First-principles data

[DFT (PBEsol)] Mg2CdZnSe4 (R3m): min. optical phonon freq. at Γ (imag. as negative) = 28.71 cm-1
[r²SCAN-L] YRhCuSi2 (I-4m2), on the lattice of YAuCuSi2: density of electronic states g(E) within roughly 0.2 eV on either side of the Fermi level = 0.634 states/eV per atom
[r2SCAN meta-GGA] BaZrO3 (I4/mcm), shear strain of +1.5% between the [110] and [001] directions: static relative permittivity = 51.5 [observed: unstrained BaZrO3 (cubic perovskite, Pm-3m): static permittivity = 43]
[r2SCAN meta-GGA] GeSi10C (P3m1), under biaxial strain of -1% in the (0001) plane: min. optical phonon freq. at Γ (imag. as negative) = 69.75 cm-1
[HSE06+D3(BJ)] NbMo3Se8 (P-6m2): B0 = 67 GPa
[HSE06 hybrid DFT] Al2In3N5 (Imm2): computed smallest valence-to-conduction band gap at the same k-point = 1.789 eV [observed: Al0.40In0.60N (alloy, P63mc): optical gap = 2.3 eV (film, 298 K, apparent gap, high residual carrier concentration, optical transmittance)]
[BEEF-vdW] NbWRuC3 (Cm): computed VBM–CBM gap = 0.00 eV
[DFT (PBEsol)] YB (P21/m): computed VBM–CBM gap = 0.00 eV
[r2SCAN meta-GGA] Cu2HgGeSe2Te2 (Fmm2): longest center-to-vertex distance in the Te coordination polyhedron = 2.794 Å
[DFT (PBEsol)] Sr2RhZn (R3m): min. optical phonon freq. at Γ (imag. as negative) = 76.28 cm-1, ρab (phonon-limited, 300 K) = 17.84 micro-ohm cm, 300 K lattice-scattering resistivity along c = 21.49 micro-ohm cm, electron-phonon mass enhancement parameter λ = 0.244, electronic mean free path ℓ at 300 K = 9.782 nm
[DFT (PBEsol)] TiIrAl (P-62m): atomic volume = 14.9 Å3/atom
[HSE03+SOC] Ga2Al2N3Sb (Cm): atomic volume = 15.3 Å3/atom
[WC] SrYPtGa (Amm2), lattice parameters set to CaYPtGa values: density of electronic states g(E) within roughly 0.2 eV on either side of the Fermi level = 0.877 states/eV per atom, mean Fermi speed = 2.843 10⁵ m/s
[r2SCAN meta-GGA] In2AlGaTe6 (P1): ΔEf = -0.46 eV atom⁻¹
[r2SCAN meta-GGA] K6B2AsP3 (P1): atomic volume = 29.5 Å3/atom
[MACE-MPA-0 (machine-learned potential)] ScLaPt2Al2 (P-3m1), at 12 GPa: min. optical phonon freq. at Γ (imag. as negative) = 78.25 cm-1